amorphous InGaO_x (In/Ga = 3/1), O atom (bonded to 4 In at 2.15 to 2.44 Å), defect-free, quenched sample 8
functional: r²SCAN with semicore states
remark: such values missed their lab check; a learned potential made the glass; the sign means little, as η is near 1
oxygen-17 quadrupolar coupling C_Q: 2.60 MHz

amorphous phase of In-Ga-Zn-O with 5:1:6 cation stoichiometry, O atom (bonded to 2 In and 2 Zn at 1.97 to 2.33 Å), defect-free, quenched sample 5
functional: LAK on r²SCAN geometries
remark: such values missed their lab check; a learned potential made the glass; the sign means little, as η is near 1
oxygen-17 quadrupolar coupling C_Q: -2.77 MHz

amorphous phase of In-Ga-Zn-O with 1:4:1 cation stoichiometry, O atom (bonded to 3 Ga; 3.95 Å from the defect) at an O vacancy (charge +2; the missing O was bonded to 2 Ga and 1 Zn; nearest metals Ga at 1.6 Å, Ga at 2.4 Å, Zn at 2.7 Å, Ga at 3.0 Å and Ga at 3.5 Å)
functional: LAK on r²SCAN geometries
remark: such values missed their lab check; a learned potential made the glass; includes a lasting rearrangement of the glass
oxygen-17 quadrupolar coupling C_Q: 5.51 MHz

amorphous GaZnO_x (Ga/Zn = 1/5), O atom (bonded to 4 Zn; 3.08 Å from the defect) at an O vacancy holding two H (charge 0; as two H on metals; the missing O was bonded to 1 Ga and 3 Zn; nearest metals Zn at 1.6 Å, Ga at 2.0 Å, Zn at 2.2 Å, Zn at 2.3 Å and Ga at 3.3 Å)
functional: HSE06 on r²SCAN geometries
remark: such values missed their lab check; a learned potential made the glass
oxygen-17 quadrupolar coupling C_Q: -2.03 MHz